Simulation summary

[scalar-relativistic LDA] isolated neutral Fe–Tc atom pair, lowest-energy electronic solution found, head-on encounter, energy as ECM (remark: not checked against measurements): minimum internuclear distance at a collision energy of 1000 eV = 0.597 Å, minimum internuclear distance at a collision energy of 3000 eV = 0.418 Å
[scalar-relativistic CCSD(T)] isolated neutral Si–Hf atom pair, lowest-energy electronic solution found, head-on encounter, energy as ECM (remark: not checked against measurements): minimum internuclear distance at a collision energy of 300 eV = 0.791 Å, minimum internuclear distance at a collision energy of 1000 eV = 0.559 Å